First-principles data

Ca3Ir2Zn3 (space group Cmcm), (001) surface, 14.8 Å film
functional: r2SCAN meta-GGA
workfunction: 3.85 eV

hexagonal TaCo3 intermetallic (space group P63/mmc), (10-10) surface plane, 8.8 Å film
functional: DFT (PBEsol)
DOS within ~0.2 eV of E_F: 1.239 states/eV per atom
near-E_F spin polarization: -39.35 %
largest local magnetic moment (spin contribution): 1.452 Bohr magnetons

Ca5Ag4Zn, (101) film, about 7 Å thick ({510} on the underlying cubic axes), with Au for the outermost Ag
functional: rev-vdW-DF2
DOS within ~0.2 eV of E_F: 0.606 states/eV per atom

tetragonal Fe8S4SeTe3 (space group I4mm)
functional: r²SCAN+D3(BJ)
DOS within ~0.4 eV of E_F: 0.682 states/eV per atom
formation energy referenced to the P4mm phases of Fe2SSe and Fe2STe: 1.229 meV atom⁻¹

tetragonal barium lanthanum titanium nitride (BaLaTi2N5) (space group P4/mmm)
functional: r²SCAN+rVV10
DOS within ~0.4 eV of E_F: 0.486 states/eV per atom

rhombohedral Bi2Ge2Te5 (space group R3m), Al substitutional on Ge (Al_Ge) (site 2 of 2), 1 in 8
functional: rVV10
remark: doubtful: the moment doesn't fit the electron count, so bands are partly filled on this k-mesh
net spin magnetic moment per cell: 0.834 Bohr magnetons
largest local magnetic moment (spin contribution): 0.137 Bohr magnetons

tetragonal VPt14Ni intermetallic (space group P4/mmm), neutral Pt vacancy (Vac_Pt) (site 5 of 5), 32-atom cell, from the pure elements
functional: r²SCAN+rVV10
remark: doubtful: it includes the strain energy of another functional's geometry
formation energy: 1.36 eV

tetragonal MoRh2Al intermetallic (space group P4/mmm)
functional: r2SCAN meta-GGA
a: 2.823 Å
lattice parameter c: 6.949 Å